Calculated properties

[MACE-MPA-0+D3(BJ) (machine-learned potential)] monoclinic In2AlGaS6 (space group Cm, monoclinic) (remark: without LO-TO splitting): ω_max(Γ) = 365 1/cm
[DFT (PBE)] monoclinic Ru5Cu2Al3 (space group P2/m, monoclinic), under 5 GPa pressure: mean density of states in a window of roughly ±0.2 eV centred on E_F = 1.013 states/eV per atom
[PET-OMat-S (machine-learned potential)] trigonal MgZnO2 (space group P3m1, trigonal), biaxially strained by +3% in the (0001) plane: atomic volume = 12.6 Å3/atom
[DFT (PBE)] rhombohedral LuCo3Pt2Sb (space group R-3m, rhombohedral): unit-cell parameter a = 4.976 Å, cell length c = 30.64 Å